First-principles data

BeCdO2 (space group I-42d), N substituting for O, 5% N by DFT (r2SCAN) => net spin moment of the cell 1 μB, largest spin moment on one atom 0.536 μB
TaCoNiSi3 (space group R3m), Al substituting for Si (next to 3 Co and 1 Ni), 1 in 12 by PET-OMAD-S (machine-learned potential) => substitution energy 0.58 eV
neptunium monosulfide (space group Fm-3m), (0 0 1) surface, 13.5 Å film by PBEsol+SOC => work function 2.86 eV
Sr2Au2Al (space group C2/m), neutral Sr vacancy (8-fold site), 30-atom cell by DFT (r2SCAN) => density of states within about 0.4 eV of the Fermi level 0.574 states/eV per atom
As4 Si1 Sn1 Zn2 (space group I-42m), (1 0 0) surface, 11.4 Å film by HISS => electron affinity 4.66 eV
La2YGa6 (space group R-3m) by SevenNet-0 (machine-learned potential) => transverse speed of sound in a polycrystal 1.720 km/s, elastic Debye temperature 202.7 K
RbSb2Se4 (space group P-1), (001) surface, 9.3 Å film by DFT (r2SCAN) => electron affinity 3.29 eV
Mg5 Y1 (space group P4/mmm), (1 0 1) surface, 10.0 Å film by DFT (PBEsol) => work function 3.65 eV
Cl4 Cs2 I2 Nb1 (space group I4/mmm), (1 0 0) surface, 7.7 Å film by DFT (PBEsol) => density of states within about 0.2 eV of the Fermi level 1.212 states/eV per atom
Pt3TiTeSe7 (space group Cm), sheet, 1 layer by HSEsol => calculated band gap 0.98 eV
Mo3VS4Te4 (space group Imm2), neutral Te vacancy (next to 1 Mo and 2 V), 24-atom cell, from the pure elements by r2SCAN+rVV10 (remark: doubtful: it includes the strain energy of another functional's geometry) => defect formation energy 2.13 eV
Ru1 Ti5 (space group P63/mmc), (10-10) surface, 14.1 Å film by hybrid DFT (HSE06) => calculated band gap 0.00 eV